DFT results

- SbTaSe<sub>4</sub> (#187), (0001)-plane biaxial strain: -3%: rev-vdW-DF2 theoretical band gap 0.0 eV
- ZrMoO5 (Pm), +2% biaxial strain in the (010) plane: DFT (PBEsol) (remark: doubtful) mean electron effective mass 0.70 m_e
- NbMo3C2N2 (P3m1): DFT (PBE) lowest optical phonon at the zone centre (negative if imaginary) 133.4 cm⁻¹
- ordered MoS<sub>0.5</sub>Se<sub>1.5</sub>, nanosheet, uniaxial strain ε<sub>xx</sub> = +1.6%, x ∥ shortest lattice vector: Stillinger-Weber (force field) energy relative to the unstrained cell 2.379 meV/atom, uniaxial stress, positive in tension 1.535 N/m
- SnSi<sub>5</sub>C<sub>6</sub> (#146), -0.75% uniaxial strain parallel to [1-100]: PET-OMat-S (machine-learned potential) energy relative to the unstrained cell 0.779 meV/atom, uniaxial stress, positive in tension -3.005 GPa
- Cd2ZnTe3 (Imm2), -2% biaxial strain in the (010) plane: bond-order (force field) energy relative to the unstrained cell 6.271 meV/atom, mean in-plane stress, positive in tension -1.616 GPa
- sodium ruthenium platinum antimonide Na<sub>4</sub>RuPtSb<sub>4</sub> (#12): r2SCAN meta-GGA volume 25 Å³/atom
- AlB<sub>3</sub>N<sub>4</sub> (#6): GFN1-xTB (tight binding) theoretical smallest direct gap 0.858 eV
- barium strontium hafnium oxide BaSr<sub>2</sub>Hf<sub>3</sub>O<sub>9</sub> (#123): r2SCAN meta-GGA volume 14 Å³/atom
- ZrSi<sub>2</sub>O<sub>6</sub> (#21), (001)-plane biaxial strain: +2.4%: SevenNet-0 (machine-learned potential) volume 18 Å³/atom
- magnesium cadmium zinc sulfide MgCd<sub>2</sub>ZnS<sub>4</sub> (#6), (001)-plane biaxial strain: +1.2%: DFT (PBEsol) longest distance from Cd to its first shell of neighbours 2.532 Å, strain normal to the (001) plane -1.266 %
- K2In2Fe2O7 (P-31m): PBE+U largest spin moment on one atom 4.180 μB